Simulation summary

compound & space group & case & method & remark & result \\
\hline
ZnTlAs3O6 & R3 & - & hybrid DFT (HSE06) & without LO-TO splitting & highest phonon wavenumber at q = 0 (without LO–TO splitting) 832 cm^-1 \\
Zr2VZn & P4/mmm & - & rSCAN & doubtful: it includes the strain energy of another functional's geometry & E_form -0.06 eV atom⁻¹ \\
hexagonal Sc3PdGa5 & P-62m & - & PET-OMat-S (machine-learned potential) & - & lowest optical phonon frequency at Γ (imaginary shown as negative) 91.18 cm^-1 \\
monoclinic ordered Zr0.5Ti0.5Te2 & P2/m & - & HSE03+SOC & - & calculated bandgap 0.00 eV \\
MgAuIn & F-43m & - & optPBE-vdW & - & bulk modulus K 61 GPa \\
orthorhombic Na2CdCl4 & Cmmm & fixed Na2MgCl4 cell & hybrid DFT (HSE06) & - & calculated direct gap Eg,dir 5.416 eV \\
tetragonal SrRhAl4Si2 & P4/mmm & - & DFT (LDA) & - & cell volume per atom 17.7 Å3/atom \\
hexagonal WMoCrC3 & P-6 & - & DFT (r2SCAN) & - & cell volume per atom 9.7 Å3/atom \\
orthorhombic VHf2WC4 & Pmmm & - & DFT (LDA) & - & density of electronic states g(E) within roughly 0.2 eV on either side of the Fermi level 0.429 states/eV per atom \\
NaCdClBr2 & P21/m & - & DFT-PBEsol & - & Hill shear modulus 6.54 GPa; Hill-averaged Young's modulus 17.24 GPa; Poisson's ratio νH in the Hill approximation 0.318; polycrystalline longitudinal sound velocity 2.487 km/s; transverse elastic wave velocity in the polycrystal 1.286 km/s \\
tetragonal Y2HfInN & P4/mmm & - & DFT (r2SCAN) & - & density of electronic states g(E) within roughly 0.2 eV on either side of the Fermi level 0.696 states/eV per atom; Drude plasma energy ħω_p averaged over directions 3.896 eV; intraband plasma frequency ωp (E ∥ ab) 4.134 eV; ħω_p,c 3.371 eV; ρ0λ averaged over transport directions 13.69 10⁻¹⁶ Ω m²; ρλ perpendicular to the c-axis 12.42 10⁻¹⁶ Ω m² \\
rhombohedral NaH3N3C3O3Cl & R3m & (0001) in-plane biaxial strain of -0.75% & PET-OMat-S (machine-learned potential) & - & cell volume per atom 14.4 Å3/atom \\
trigonal Cd2SnS2Se & P3m1 & - & DFT-PBEsol & - & E_form -0.50 eV atom⁻¹ \\
cubic ScCu5 & F-43m & - & r²SCAN-L & - & calculated bandgap 0.00 eV \\
tetragonal ordered Mg0.5Zn0.5Zr & P4mm & - & r²SCAN+SOC & - & cell volume per atom 20.5 Å3/atom \\
tetragonal ordered Mg0.6Zn0.4Se & I-4m2 & - & DFT (r2SCAN) & - & cell volume per atom 24.8 Å3/atom \\